Calculated properties

Q: What does SOGGA give for RhCu$_2$Al$_3$ in P$\bar{3}$m1, No. 164?
A: The computed bandgap energy is 0.00 eV.

Q: What does HSE06 hybrid DFT give for a rhodium dopant on a germanium site (Rh$_{Ge}$) in Gd$_2$GeO$_5$ in P2$_1$/c, No. 14 (1/4 substitution)?
A: The computed highest occupied to lowest unoccupied eigenvalue gap is 2.366 eV, the total spin moment m$_s$ of the cell is 57 Bohr magnetons and the highest spin moment of any atom is 6.850 Bohr magnetons.

Task: estimate the r2SCAN+SOC result for a neutral Nb-on-V antisite in Nb2VAu2 in I4/mmm (25-atom cell).
Answer: electronic density of states near the Fermi level (within about 0.4 eV) 0.682 states/eV per atom

Q: What does r2SCAN+rVV10 give for a neutral vacant lanthanum site (Va$_{La}$) in double perovskite La$_2$CoPtO$_6$ (40-atom simulation cell)?
A: The total spin moment m$_s$ of the cell is 15 Bohr magnetons and the highest spin moment of any atom is 2.823 Bohr magnetons.

Task: estimate the GGA-PBEsol result for the Ta$_2$Cr (001) surface in I4/mmm, No. 139 (t$_{film}$ = 14.5 Å).
Answer: workfunction 4.22 eV

Task: estimate the EAM (force field) result for NiCu in C2/m, No. 12.
Answer: average volume per atom 11.3 A^3/atom

Task: estimate the HSE06 hybrid DFT result for Ba$_2$CoN$_2$ in I4/mmm, No. 139.
Answer: computed bandgap energy 0.00 eV

Q: What does r2SCAN+D3(BJ)-ATM give for an oxygen dopant on a carbon site (O$_{C}$) (next to 6 Nb) in TiNb$_5$C$_2$N$_4$ in P1, No. 1 (1/8 substitution) (remark: doubtful: it includes the strain energy of another functional's geometry)?
A: The substitution energy E$_{sub}$ is -2.76 eV.

Task: estimate the r2SCAN meta-GGA result for a neutral vacant aluminum site (Va$_{Al}$) (site 1 of 2) in YInAl$_2$N$_4$ in I$\bar{4}$, No. 82 (40-atom simulation cell).
Answer: total spin moment m$_s$ of the cell 3 Bohr magnetons and highest spin moment of any atom 0.519 Bohr magnetons

Task: estimate the r2SCAN meta-GGA result for Nb$_2$Ni$_7$ in C2/m, No. 12.
Answer: minimum nearest-neighbour distance 2.269 Å

Task: estimate the GGA-PBEsol result for a manganese dopant on a beryllium site (Mn$_{Be}$) in wurtzite-derived BeSiN$_2$ (1/8 substitution).
Answer: total spin moment m$_s$ of the cell 5 Bohr magnetons and highest spin moment of any atom 3.751 Bohr magnetons

Task: estimate the HSE03 result for a tungsten dopant on a cobalt site (W$_{Co}$) in VCo$_3$ in Pm$\bar{3}$m, No. 221 (1/24 substitution).
Answer: electronic density of states near the Fermi level (within about 0.4 eV) 0.468 states/eV per atom

Task: estimate the HSE06 hybrid DFT result for the (100) surface of Pt3Cu4 in C2/m (10.4 Å film).
Answer: workfunction 4.68 eV

Task: estimate the r2SCAN+SOC result for the Zr$_2$TiGe$_2$ (101) surface in P4/mbm, No. 127 (t$_{film}$ = 11.6 Å).
Answer: computed bandgap energy 0.00 eV

Task: estimate the HISS result for the (100) surface of Au4Cu4In in I4/m (12.1 Å film).
Answer: workfunction 4.72 eV

Task: estimate the DD-r2SCANH result for Rb$_2$PdF$_3$Cl in Amm2, No. 38.
Answer: computed highest occupied to lowest unoccupied eigenvalue gap 6.354 eV

Task: estimate the r2SCAN meta-GGA result for TiAu$_2$Zn$_2$ in Cmcm, No. 63.
Answer: a-axis length 4.222 Å, unit cell dimension b 17.39 Å, cell length c 4.317 Å, calculated density 12.00 g/cm^3, mean distance to the closest neighbouring atom 2.689 Å and minimum nearest-neighbour distance 2.678 Å

Q: What does optB88-vdW give for a (11-20) film of TaWC2 (about 7 Å thick, with Mo for the outermost Ta)?
A: The workfunction is 4.65 eV.

Q: What does HSE06 hybrid DFT give for a copper dopant on an aluminum site (Cu$_{Al}$) in γ′-Ni$_3$Al (1/8 substitution)?
A: The substitution energy E$_{sub}$ is 2.35 eV.

Q: What does PET-OMAD-S (machine-learned potential) give for Ba$_4$Se$_3$Te in I4/mmm, No. 139?
A: The stiffness matrix element C44 is 11.94 GPa, the Poisson's ratio (Voigt–Reuss–Hill average) is 0.274, the polycrystalline P-wave velocity is 3.456 km/s, the transverse sound velocity v$_t$ of the polycrystalline aggregate is 1.928 km/s and the Debye temperature (elastic) is 191.7 K.

Q: What does HSE06 hybrid DFT give for the (101) surface of HfGeO4 in I41/a (8.8 Å film)?
A: The computed direct band gap is 5.089 eV.

Task: estimate the HSE06 hybrid DFT result for the (010) surface of Fr4RbBr5 in Immm (7.3 Å film).
Answer: ionisation energy 6.35 eV

Task: estimate the GGA-PBEsol result for the tetragonal AgGaS$_2$ (110) surface (t$_{film}$ = 8.0 Å).
Answer: mean distance to the closest neighbouring atom 2.291 Å, geometric slab thickness excluding atomic radii 7.021 Å and minimum nearest-neighbour distance 2.168 Å

Q: What does WC give for the Ti$_3$Ge (010) surface in Cmcm, No. 63 (t$_{film}$ = 9.1 Å) (remark: doubtful: it includes the strain energy of another functional's geometry)?
A: The E$_{surf}$ is 1.88 J/m^2.

Task: estimate the HISS result for the neutral gallium self-interstitial (Ga$_{i}$) in MgGa$_{12}$ in Im$\bar{3}$, No. 204 (26-atom simulation cell).
Answer: electronic density of states near the Fermi level (within about 0.4 eV) 0.312 states/eV per atom

Task: estimate the GGA-PBEsol result for a neutral V-on-W antisite in Ta2V3W in R-3m (24-atom cell, from the pure elements).
Answer: formation energy 0.23 eV

Q: What does BEEF-vdW give for the CsVCl$_6$ (110) surface in F$\bar{4}$3m, No. 216 (t$_{film}$ = 10.6 Å) (remark: doubtful: it includes the strain energy of another functional's geometry)?
A: The E$_{surf}$ is 0.10 J/m^2.

Q: What does GGA-PBEsol give for the ScAlGe (001) surface in I4/mmm, No. 139 (t$_{film}$ = 13.7 Å)?
A: The workfunction is 3.54 eV.

Task: estimate the r2SCAN+D3(BJ) result for Zn substituting for In (site 7 of 8) in In8Te3Se3S2 in Pm (1 in 16).
Answer: computed widest band gap in the vicinity of the Fermi level 0.632 eV and computed highest occupied to lowest unoccupied eigenvalue gap 0.000 eV

Q: What does GGA-PBEsol give for Zn$_3$Sb$_2$O$_6$ in P2$_1$/c, No. 14?
A: The modulus of rigidity (Hill average) is 17.73 GPa, the Hill Young's modulus E$_H$ is 41.96 GPa, the highest phonon frequency at q = 0 for the cell used in the calculation is 697.5 cm^-1, the Poisson's ratio (Voigt–Reuss–Hill average) is 0.184, the polycrystalline P-wave velocity is 2.980 km/s and the transverse sound velocity v$_t$ of the polycrystalline aggregate is 1.855 km/s.

Q: What does GGA-PBEsol give for PtPd$_2$Te$_6$ in R$\bar{3}$, No. 148?
A: The lowest q = 0 optical phonon frequency ν$_{opt}$ (minus sign if imaginary) is 80.94 cm^-1.

Task: estimate the r2SCAN meta-GGA result for the (110) surface of Sc3Pd2Zn in P4/mmm (4.7 Å film).
Answer: mean distance to the closest neighbouring atom 2.664 Å, geometric slab thickness excluding atomic radii 2.393 Å and minimum nearest-neighbour distance 2.624 Å